DFT results

With DFT-r2SCAN, we obtain for Rh4CuGa5 (space group P4/mmm) a formation energy per atom of -0.58 eV per atom.